Simulation summary

| crystal | symmetry | system | theory | calculated lowest direct band-gap energy E_dir [eV] |
|---|---|---|---|---|
| monoclinic ZnInGeAs3 (010) surface | No. 8 | 8.2 Å film | LDA | 0.454 |
| monoclinic CaTi2WO8 (100) surface | No. 12 | 3.5 Å film | PBEsol | 0.258 |
| SnPt2O6 | C2/m | sheet, 2 layers | HSE06+D3 | 3.679 |
| CdZn4SeTe4 | R3m | (11-20) surface, 8.6 Å film | PBEsol | 1.658 |